DFT results

Formula	Symmetry	Case	Theory	Remark	Result
NbW2Mo	Immm	(010) surface, 6.7 Å film	HISS	-	density of states within about 0.2 eV of the Fermi level 0.741 states/eV per atom
Co3Ni	#166	-	vdW-DF-C09	-	density of states within about 0.2 eV of the Fermi level 1.127 states/eV per atom; mean Fermi velocity 2.973 10⁵ m/s; spin polarisation near the Fermi level -71.83 %; largest spin moment on one atom 1.583 μB
FeRh4Si2	#166	(0001)-oriented surface, 19.9 Å thick film	HSE06 hybrid DFT	-	work function 4.4 eV
SrMgS2O8	#148	-	DSH	-	calculated widest gap near the Fermi level 10.71 eV; calculated gap between filled and empty levels 10.71 eV
Zr2NiCu	P21/m	-	vdW-DF-C09	-	calculated band gap 0.0 eV
YScRuAg	#99	(110)-oriented surface, 9.3 Å thick film	r2SCAN meta-GGA	doubtful	density of states within about 0.2 eV of the Fermi level 0.688 states/eV per atom
BaCuAlSi2	#119	-	r²SCAN+rVV10	-	formation energy -0.3 eV/atom
NiAs-type aluminum monophosphide	#194	Si(P) defect, 1 in every 24 substituted	r2SCAN meta-GGA	-	lattice constant a 3.614 Å; lattice constant c 5.688 Å; mean distance from the doped site to its 6 nearest neighbours 2.568 Å; change in volume per atom 0.561 %
Ta2SnO6	C2/m	-	BEEF-vdW	-	calculated band gap 2.5 eV
TaFe	#221	Fe(Ta)^{0} defect, 32-atom simulation cell	SOGGA	-	density of states within about 0.4 eV of the Fermi level 0.825 states/eV per atom; spin polarisation near the Fermi level 47.96 %; net spin moment of the cell 17.47 μB; largest spin moment on one atom 2.797 μB
Ca3LaGe2	#26	-	HISS	-	density of states within about 0.4 eV of the Fermi level 0.558 states/eV per atom
Fe2Al	I41/amd	-	PBEsol+DMFT	-	calculated band gap 0.0 eV